First-principles data

gas-phase reaction Os(CO)5 → Os(CO)4 + CO by ωB97M-V//PBE0-D3(BJ) (remark: this method missed its lab check; may be wrong, to judge by measurements) → reaction Gibbs free energy at 700 K and 1 bar 58 kJ mol⁻¹
the gas-phase reaction Ag(iPr-amd) + H2O → Ag(OH) + HiPr-amd, iPr-amd: N,N'-diisopropylacetamidinato by ωB97M-V//PBE0-D3(BJ) (remark: not checked against measurements) → reaction Gibbs free energy at 700 K and 1 bar 31 kJ mol⁻¹